At the PET-OMat-S (machine-learned potential) level, monoclinic HfVO₄ (hafnium vanadium oxide) (C2/m) (remark: without LO-TO splitting) shows a maximum zone-center phonon frequency (no LO-TO splitting) of 846 cm^-1.